Calculated properties

Compound, Symmetry, Method, Result
B3 Hf1 Ti1, "Cmcm, no. 63", r2SCAN meta-GGA, Hf 5d orbital occupancy per atom 3.0; centroid of the occupied Hf 5d PDOS (E_F = 0) -2.34 eV; Ti 3d orbital occupancy per atom 2.8; centroid of the occupied Ti 3d PDOS (E_F = 0) -2.68 eV; B 2p orbital occupancy per atom 2.6; centroid of the occupied B 2p PDOS (E_F = 0) -4.41 eV
Ca2GaIrO6, P21/c, r2SCAN meta-GGA, O 2p orbital occupancy per atom 5.1; VBM-referenced center of mass of the occupied O 2p partial DOS -3.58 eV
Bi2 La4 Sb1 Se1, "P2/m, no. 10", r2SCAN+rVV10, La 5d orbital occupancy per atom 2.0; La 4f orbital occupancy per atom 0.2; centroid of the occupied La 4f PDOS (E_F = 0) -1.86 eV; Bi 6s orbital occupancy per atom 1.6; centroid of the occupied Bi 6s PDOS (E_F = 0) -10.72 eV; Bi 6p orbital occupancy per atom 3.7
Ga2 Pd1 Pt2, "C2/m, no. 12", r2SCAN meta-GGA, Ga 4p orbital occupancy per atom 2.1; centroid of the occupied Ga 4p PDOS (E_F = 0) -4.29 eV